DFT results

According to r²SCAN, Fe3Pd13 (P4/mmm) has a mass density of 11.07 g/cc, a decomposition energy ΔE_d (compound minus competing phases) of 14 meV/atom, a cohesive energy per atom of 4.33 eV atom⁻¹ and a DOS at E_F of 0.75 per eV per atom.
According to r²SCAN, CeCoGa (C2/m) has a mass density of 8.20 g/cc, a decomposition energy ΔE_d (compound minus competing phases) of -90 meV/atom, a cohesive energy per atom of 4.37 eV atom⁻¹ and a DOS at E_F of 0.64 per eV per atom.
At the r²SCAN level, a HfMoTc(110) slab (Imma) shows a γ_surf of 2.9 J/m².
According to r²SCAN, LaNi3 (R-3m) has an enthalpy of formation of -0.3 eV atom⁻¹. Experimentally, it has a formation enthalpy of -84.1 kJ/mol.
According to r²SCAN+rVV10, a Cs2AsTe3(10-1) slab (P21/c) has a γ_surf of 0.3 J/m².
According to HSEsol, HfV2O6 (Pbcn) has a calculated smallest direct gap of 1.97 eV, a mass density of 7.03 g/cc and a decomposition energy ΔE_d (compound minus competing phases) of 9 meV/atom.
At the r²SCAN level, a MgNiIn4(112) slab (Cmcm) (non-spin-polarized) shows a work function Φ of 4.0 eV.
According to r²SCAN, Zr5Ga2C3 (R-3m) has an enthalpy of formation of -0.9 eV atom⁻¹.
At the r²SCAN+rVV10 level, A15 Ta3Sn shows a net magnetization of 0.0 Bohr magnetons per atom.
According to r²SCAN+U, perovskite GdVO3 has a maximum local magnetic moment of 6.84 μ_B, a spontaneous magnetization of 1.01 T and an energy of the lowest non-ferromagnetic order relative to the ferromagnetic state of -17 meV per magnetic atom.
According to DD-r²SCANH with spin-orbit coupling, Sr3GeO5 (I4/mcm) has a calculated E_g of 5.9 eV.
At the r²SCAN level, Cu2Cd3P10 (R3m) shows a mass density of 4.43 g/cc, a decomposition energy ΔE_d (compound minus competing phases) of 1 meV/atom and a cohesive energy per atom of 3.18 eV atom⁻¹.
At the r²SCAN level, a neutral scandium vacancy in ScPd2In2 (P-3m1) shows a vacancy-induced Δμ_tot of 0.00 μ_B.
At the RPA, on RPBE's structures level, the (0001) surface of Hf2TaB6 (P6/mmm) (sites: 2) shows an adsorption energy of CO in the random phase approximation of -2.19 eV.
At the r²SCAN+U level, Ba16Co15TiO48 (P-1) shows an enthalpy of formation of -2.0 eV atom⁻¹.
At the r²SCAN+U+rVV10 level, TmCrO3 (Pnma) shows an average volume per atom of 11 Å³/atom.